Cs2AuMnBr6 [I4/mmm], (100) surface, 11.6 Å film by DFT (PBEsol) -> calculated energy band gap 0.91 eV
Be2Hf [P6/mmm], (11-20) surface, 3.8 Å film by HSE06 hybrid DFT -> calculated energy band gap 0.00 eV